{"compound": "ScGaAl2O6", "space_group": "Pna21, No. 33", "method": "G0W0 with spin-orbit coupling", "calculated Eg [eV]": 6.99}
{"compound": "ZrO2", "space_group": "P42/nmc, No. 137", "method": "HSE06 with spin-orbit coupling", "calculated Eg [eV]": 5.71, "experiment": "band gap 5.8 eV (tetragonal)"}
{"compound": "Li2Sr8O(O2)8", "space_group": "I4/mmm, No. 139", "method": "HSE06, on the structure from r²SCAN, of the electrons alone, at long wavelengths", "optical birefringence from the HSE06 hybrid functional": 0.097, "refractive index from the HSE06 hybrid functional": 1.729}
{"compound": "LaAgO2", "space_group": "P2/c, No. 13", "system": "wavelength: 193", "method": "HSE06 with independent particles, at long wavelengths", "zero-frequency refractive index n(0) from HSE06 bands in the IPA": 2.05, "zero-frequency IPA birefringence from the HSE06 band structure": 0.077}
{"compound": "HgCdSnS4", "space_group": "I-4", "method": "r²SCAN+rVV10", "ρ [g/cc]": 5.31, "energy relative to competing phases [meV atom⁻¹]": 46, "cohesive energy per atom [eV per atom]": 3.02}
{"compound": "LaSiO", "space_group": "R-3m, No. 166", "method": "r2SCAN meta-GGA", "incompressibility [GPa]": 98}
{"compound": "B1 HfN", "system": "compare: structure", "method": "RPBE against the same structure relaxed again", "ΔE (RPBE) relative to the lower-lying structure in the trial report [meV atom⁻¹]": 24}
{"compound": "Sc3CS2", "space_group": "P-3m1, No. 164", "method": "r2SCAN meta-GGA", "mean atomic volume [Å^3/atom]": 16.0}
{"compound": "LuSb3O6", "space_group": "Pc", "method": "r2SCAN meta-GGA", "shear modulus [GPa]": 30, "E [GPa]": 71}
{"compound": "NbP2S8", "space_group": "P-4n2, No. 118", "method": "r2SCAN meta-GGA", "phonon mean-free-path at a normalised accumulated thermal conductivity of 0.5 at 300 K (Peierls–Boltzmann equation, r²SCAN) [nm]": 42.5, "fractional four-phonon contribution to the inverse lifetime of heat-carrying phonons at 300 K from Boltzmann transport theory at the r2SCAN level [%]": 14.8}
{"compound": "HfSn2S4", "space_group": "C2/m", "system": "(001) surface", "method": "r²SCAN+rVV10", "ionisation energy [eV]": 5.44}
{"compound": "Rb9In5As8", "space_group": "Ccce", "method": "HSE06 hybrid DFT", "calculated smallest valence-to-conduction band separation at the same k-point [eV]": 1.19}